Calculated properties

γ-CuI in F-43m, (110) surface, 6.3 Å film by DFT-PBEsol -> electron affinity 3.99 eV [observed: CuI (F-43m): electron affinity 3 eV]
B4P3As in P3m1, trigonal, (11-20) face, 6.5-Å-thick slab by optPBE-vdW -> electron affinity 4.47 eV